Within MACE-MPA-0 (machine-learned potential), V<sub>3</sub>Cr<sub>3</sub>Ge<sub>2</sub> (space group Pmm2) is found to have a formation enthalpy of -0.23 eV atom⁻¹.

C<sub>5</sub>H<sub>9</sub>F<sub>4</sub>Hg<sub>2</sub>NO<sub>2</sub> (space group P1) was studied in HSE06+D3, where its V/N equals 10.6 Å^3/atom.

Within PET-OMat-S (machine-learned potential), Ca4PtAg (space group C2/c) is found to have a formation enthalpy of -0.49 eV atom⁻¹.

Pt<sub>3</sub>TiTeSe<sub>7</sub> (space group Cm) was studied in BEEF-vdW (remark: doubtful: it relaxed to a cell whose proportions differ from the given one's by over 8%), where its V/N equals 25.4 Å^3/atom.

tungstenite (WS<sub>2</sub>) (space group P6<sub>3</sub>/mmc) was studied in vdW-DF2, where its G<sub>Hill</sub> equals 29.63 GPa, its aggregate Young's modulus Y (VRH) equals 74.39 GPa, its single-crystal elastic constant C11 equals 193.0 GPa, its single-crystal elastic constant C12 equals 50.90 GPa and its single-crystal elastic constant C13 equals 10.75 GPa. Experimentally, WS2 (P63/mmc) has a Young's modulus of 302.4 GPa (monolayer).

Within SG4, NbCrMo2C2N2 (space group P-3m1) (+3% uniaxial strain along [11-20]) is found to have a theoretical bandgap of 0.00 eV.

Pb<sub>2</sub>SnS<sub>2</sub>Te (space group P-3m1) was studied in PET-OMAD-S (machine-learned potential), where its lowest optical-branch frequency at the BZ center (negative for an imaginary mode) equals 19.93 cm⁻¹.

Sr2Ni2Al (space group Immm) was studied in r2SCAN, where its theoretical density equals 4.537 g/cm^3, its nearest-neighbor distance averaged over all atoms equals 2.727 Å, its a equals 4.152 Å, its lattice parameter b equals 5.915 Å, its lattice parameter c equals 9.527 Å and its average Sr-site bond length (15 nearest neighbors) equals 3.492 Å.

Within MS-PBEl, rutile VO<sub>2</sub> (shear strain of +1.2% between the [110] and [001] directions) is found to have a density of states N(E) averaged over approximately E<sub>F</sub> ± 0.2 eV of 0.423 states/eV per atom, a spin polarisation in the vicinity of the Fermi level of 100 % and a maximum local spin moment of 1.129 Bohr magnetons.

Within PET-OMat-S (machine-learned potential), Mn<sub>2</sub>Ge (space group P6<sub>3</sub>/mmc) (-2% [0001] uniaxial strain) is found to have a V/N of 12.7 Å^3/atom.

LaAuCu4 (space group F-43m) was studied in MACE-MPA-0 (machine-learned potential), where its lowest optical-branch frequency at the BZ center (negative for an imaginary mode) equals 67.35 cm⁻¹.

Within HISS, C4H10F4GeS2 (space group P21/c) (at 1.5 GPa) is found to have a theoretical minimum direct band gap of 6.602 eV.